DFT results

Cl replacing one Rh atom at a depth of 3.3 Å in Si-terminated RhSi(011) (MnP structure), unit cell with b < a < c, Cl leaves the site during geometry optimization by BEEF-vdW on rescaled rev-vdW-DF2 geometries (remark: the same calculation in rev-vdW-DF2 missed its lab check on pure metals; a whole plane shifted sideways, so it may depend on the slab's size) → ΔE for host + HCl(g) → host with Cl replacing one Rh + ½ H₂(g) + Rh(s) 4.72 eV
a shorted capacitor of polar (Pca21) Hf0.5Zr0.5O2 (001) between Ta-ended TaN(111) electrodes, 8 cation planes thick, ordered alloy, rock-salt TaN strained to fit the film, abrupt single-domain model, polarization counted from cubic fluorite, polarized from bottom to top, with one O moved from the film's outermost layer into the electrode at the bottom interface, one per 79 Å², neutral cell by r2SCAN+rVV10 (remark: not checked against measurements; an electrode reconstructed; the defect is spread over several sites; an unfinished lab check has two electrodes in the wrong order) → film-to-electrode O transfer energy ΔE 0.59 eV
aqueous cleavage of the Si-O bond of Si(OH)3-OAs(OH)2 (a cluster model of arsenic-doped oxide) by water, +3 explicit H2O, pure H2O, associative by LC-ωPBE-D3(BJ)/SMD//B3LYP-D4 (remark: this method missed its lab check; the change with temperature is unreliable) → log10 of the reaction rate per bond in 1/s from the Eyring equation for pure water at 80 °C 0.0, log10 of the reaction rate per bond in 1/s from the Eyring equation for pure water at 160 °C 0.5
near-interface Si vacancy in Si₄O₅N₂/Si(001), 0.6 Å into the Si from interface 2, at a site bonded to 2 O + 2 Si, Fermi level at the VBM of Si, against Si by HISS (remark: one site in one model; a nearby site is lower; a lower state of another sort isn't counted; the defect moves or rebonds away from this site; includes a wider rearrangement of the stack; probably a metastable form; not checked against measurements) → defect formation energy E_f for q = -2 6.16 eV
amorphous ternary oxide containing gallium and zinc in a mole ratio of 1 to 2, O atom (bonded to 2 Ga and 1 Zn; to 2 Ga and 2 Zn without the defect; 3.00 Å from the defect) at an O vacancy holding one H (charge -1; as H on metal; the missing O was bonded to 1 Ga and 3 Zn; nearest metals Zn at 1.5 Å, Zn at 1.6 Å, Zn at 1.8 Å, Zn at 2.0 Å and Zn at 3.3 Å) by HSE06 on r2SCAN geometries (remark: such values missed their lab check; a learned potential made the glass; metals trap two of the electrons, and in HSE06 such forms are almost never as stable as charge +1) → NQCC C_Q for ¹⁷O 4.90 MHz
reaction RuCp2* → Ru(cyclo[CCHCHCHCH])(Cp)* + H* on Ru(0001) precovered with 3.8 NH per nm², 1.59 nm² surface supercell by rev-vdW-DF2 (remark: this method missed its lab check on clean surfaces' barriers) → barrier height from the adsorbed reactant to the transition state 0.40 eV
N2 O1 Si2 (Cmc2₁), Cl-for-N substitution, at the chemical-potential limit giving the lowest formation energy, Δμ(Cl) = -1.8 eV, Δμ(N) = -2.3 eV (elemental references) by r2SCAN with HSE06 band edges (remark: not converged with the cell's size; an unsure finite-size correction; not checked against measurements) → formation energy at the VBM for charge state -3 20.70 eV
monoclinic HfO₂ (P2₁/c), Sc-for-Hf substitution complexed with a N-for-O substitution, defect charge +1, O site with CN = 3, C1 point symmetry by HSE06 at r2SCAN's lattice → length of the defect's N-O bond 1.382 Å
Al1 N1, N vacancy, defect charge +3, conc. 1E20 cm-3, temp. 300 K, relaxation-time approx., w/o free-carrier scattering by r2SCAN + T-matrix and Boltzmann transport (remark: this method missed its lab check on dopants that give free carriers; the defect's scattering is probably a little low; a lower structure may have been missed; this charge state may not be the stable one) → phonon frequency at 50% thermal conductivity accumulation 3.1 THz, MFP at the 50% point of the phonon thermal conductivity accumulation function 590 nm
cubic zinc-blende Al₀.₆₇Sc₀.₃₃N with Ge substituted on 6.25% of the cation sites and 2.08% of the cation sites left vacant for charge compensation, 0 GPa, Al₂₈Sc₁₆Ge₃N₄₈ quasirandom supercell, single configuration by r2SCAN+rVV10 → average volume per cation 23.42 Å³
the reaction SiH2Br2* → SiHBr2* + H* on Si-terminated tetragonal WSi2(112) by RPBE//rev-vdW-DF2 (remark: not checked against measurements) → reaction energy relative to isolated adsorbed species, without coadsorbate interactions -1.26 eV
model native oxide of Mo: a-MoO₃, 4.1 OH nm⁻², HfCl4 adsorbed on a full inhibitor layer of (dimethylamino)trimethylsilane (bound by SiMe3(NMe2) + H* → SiC3H9* + C2H7N; 2.7 per nm²), less one molecule per cell,, 1.46 nm² supercell, gas pressure 10 Pa by transition-state theory on r2SCAN+rVV10 (remark: not checked against measurements; one patch of a glass that a learned potential made; with estimated vibrations) → log10 of the equilibrium site occupancy (fraction of sites) by the intact molecule at 250 °C, neglecting reactions -2.0